{"formula": "Nb₅Ta₂", "sg": "R3̄m", "xc": "DFT-PBEsol", "remark": "without LO-TO splitting", "highest-frequency Γ mode without LO–TO splitting [cm⁻¹]": 206}
{"formula": "FeSc₅Zn₄", "sg": "P4/mmm", "xc": "SevenNet-l3i5 (machine-learned potential)", "remark": "without LO-TO splitting", "highest-frequency Γ mode without LO–TO splitting [cm⁻¹]": 244}
{"formula": "Al₂As₅B₂In", "sg": "Cm", "xc": "SevenNet-0+D3(BJ) (machine-learned potential)", "remark": "without LO-TO splitting", "highest-frequency Γ mode without LO–TO splitting [cm⁻¹]": 600}
{"formula": "Y4Ir2Pd", "sg": "R-3m", "xc": "PET-MAD-S 1.6 (machine-learned potential)", "remark": "without LO-TO splitting", "highest-frequency Γ mode without LO–TO splitting [cm⁻¹]": 181}
{"formula": "BCoNSc", "sg": "P4/nmm", "xc": "PET-OMat-S (machine-learned potential)", "remark": "without LO-TO splitting", "highest-frequency Γ mode without LO–TO splitting [cm⁻¹]": 999}
{"formula": "YZr2Ga", "sg": "Cmcm", "xc": "PET-OMAD-S (machine-learned potential)", "remark": "without LO-TO splitting", "highest-frequency Γ mode without LO–TO splitting [cm⁻¹]": 191}
{"formula": "NbMo2", "sg": "P-3m1", "xc": "PET-MAD-S 1.6 (machine-learned potential)", "remark": "without LO-TO splitting", "highest-frequency Γ mode without LO–TO splitting [cm⁻¹]": 206}
{"formula": "Au₃Y₄Zn", "sg": "P4/mmm", "xc": "DFT-PBEsol", "remark": "without LO-TO splitting", "highest-frequency Γ mode without LO–TO splitting [cm⁻¹]": 178}
{"formula": "AgK₂Rb₃Sb₂", "sg": "R3̄m", "xc": "DFT-PBEsol", "remark": "without LO-TO splitting", "highest-frequency Γ mode without LO–TO splitting [cm⁻¹]": 185}
{"formula": "Ir₄Mn", "sg": "I4/m", "xc": "SevenNet-l3i5 (machine-learned potential)", "remark": "not the ground state; without LO-TO splitting", "highest-frequency Γ mode without LO–TO splitting [cm⁻¹]": 222}
{"formula": "LaYGa2Al2", "sg": "P-3m1", "xc": "PET-MAD-S 1.6 (machine-learned potential)", "remark": "without LO-TO splitting", "highest-frequency Γ mode without LO–TO splitting [cm⁻¹]": 323}
{"formula": "Ca4ZnAl", "sg": "P4/mmm", "xc": "MACE-MPA-0 (machine-learned potential)", "remark": "without LO-TO splitting", "highest-frequency Γ mode without LO–TO splitting [cm⁻¹]": 198}